At the PET-MAD-S 1.6 (machine-learned potential) level, Sc3ZnN [Pm-3m] shows a K0 of 120 GPa.

According to PET-OMat-S (machine-learned potential), TaCoMo [P-4m2] (2 + 2 superlattice) has a K0 of 221 GPa.

According to EAM (force field), Pd3Pt3Cu4 [P2/m] (1 + 1 superlattice) has a K0 of 173 GPa.

According to MACE-MPA-0 (machine-learned potential), Ni3Pd3Cd2 [P-3m1] (2 + 2 superlattice) has a K0 of 115 GPa.